{"compound": "aqueous [Ga(H2PO4)2(H2O)4]⁺", "system": "octahedral, singlet, ligand bound by 2 phosphoryl O, protonated at phosphoryl O ×4; ligand, in any protonation state: phosphate", "method": "B3LYP-D4/C-PCM with 12 explicit outer waters", "mean bond length from Ga to the ligand's phosphoryl O [Å]": 1.946, "mean bond length from Ga to water [Å]": 2.029, "number of hydrogen bonds donated to the outer waters": 9, "number of hydrogen bonds accepted from the outer waters": 6}